Compound	Symmetry	Case	Functional	Result
half-Heusler LiCdAs	F-43m	-	DFT (PBEsol)	mean atomic volume 20 Å^3/atom
W3Mo	P4/mmm	-	DFT (PBEsol)	density of states within about 0.2 eV of the Fermi energy 0.526 states/eV per atom; G_Hill 148.9 GPa; Young's modulus (Voigt–Reuss–Hill average) 385.5 GPa; C11 506.8 GPa; C12 230.1 GPa; C13 201.5 GPa
Pd2CuAu	P3m1	constrained to the Pd2CuIn lattice	DFT (PBEsol)	mean distance to the closest neighbouring atom 2.650 Å; average of the 12 shortest interatomic distances from the Au site 2.818 Å
C3Si5	P-4m2	-	PET-OMAD-S (machine-learned potential)	ΔEf 0.0 eV atom⁻¹
B2PN	Cm	-	DFT (PBEsol)	hole effective mass mh* harmonically averaged over directions 0.466 mₑ; G_Hill 199.2 GPa; Young's modulus (Voigt–Reuss–Hill average) 463.1 GPa; frequency of the highest optical mode at Γ in the computed cell 977.2 cm-1; ΔH_mix relative to BN (P63mc) and BP (P63mc) 514.0 meV/atom; Poisson's ratio from the Hill-averaged bulk and shear moduli 0.163
InGaN2	P3m1	-2% biaxial strain in the (0001) plane	GFN1-xTB (tight binding)	energy relative to the unstrained structure 6.085 meV/atom; average in-plane normal stress (+ tensile, − compressive) -3.387 GPa
In2AlSb3	P3m1	-	DFT (PBEsol)	bulk modulus B 46 GPa
B1 barium selenide	-	-	optB88-vdW	hole effective mass mh* harmonically averaged over directions 0.438 mₑ